First-principles data

compound  symmetry  theory  remark  onset of direct absorption at 1 per μm [eV]  calculated onset above band gap [eV]  onset of direct absorption at 10 per μm [eV]  direct absorption at 589 nm [per μm]  efficiency of an ideal solar cell 0.5 μm thick by direct absorption [%]
Cs3Pb2CdBr9  P-3m1  r2SCAN+rVV10 shifted to the HSE06 gap  -  3.13  0.30  3.28  0.00  2.8
BPN3H9  P21/c  r2SCAN+rVV10 shifted to the HSE06 gap  -  6.80  0.18  7.40  0.00  0.0
FrLiSe  P4/nmm, #129  r2SCAN+rVV10 shifted to the HSE06 gap  -  2.96  0.10  3.75  0.00  4.8
Rb4Ca3F10  I4/mmm, #139  r2SCAN shifted to the HSE06 gap  -  8.35  0.09  9.58  0.00  0.0
BaAu2F12  P1, #1  r2SCAN+rVV10 shifted to the HSE06 gap  -  4.21  0.13  4.52  0.00  0.0
K2Tm(CO3)(PO4)  P21/m  r2SCAN shifted to the HSE06 gap  4f levels left out  7.32  1.03  8.27  0.00  0.0
Li2MnFe(BO3)2  Cc, #9  r2SCAN+U shifted to the HSE06 gap  -  4.11  0.28  5.36  0.00  0.0
MgZnNiTi3O9  P3, #143  r2SCAN+U shifted to the HSE06 gap  -  4.61  0.09  4.85  0.00  0.0
NaLiHfF6  P-31c  r2SCAN shifted to the HSE06 gap  -  10.04  0.13  10.09  0.00  0.0
MnVBr4  P2/m, #10  r2SCAN+U+rVV10 shifted to the HSE06 gap  -  4.08  0.16  5.31  0.00  0.0
beta-Sr2CrO4  -  r2SCAN+U shifted to the HSE06 gap  -  3.63  0.05  4.01  0.00  0.6
C14H17NO3S  P2_1, #4  r2SCAN+rVV10 shifted to the HSE06 gap  -  5.24  0.02  5.35  0.00  0.0
Ba2CuMoO6  C2/m  r2SCAN shifted to the HSE06 gap  -  3.34  0.07  3.85  0.00  1.3
olivine-type NaYGeO4  -  r2SCAN shifted to the HSE06 gap  -  5.79  0.25  6.59  0.00  0.0
NaRaPS4  P21/m  r2SCAN+rVV10 shifted to the HSE06 gap  -  4.04  0.58  4.73  0.00  0.2
CsUF5  Imma, #74  r2SCAN+U shifted to the HSE06 gap  -  4.31  0.57  6.59  0.00  0.0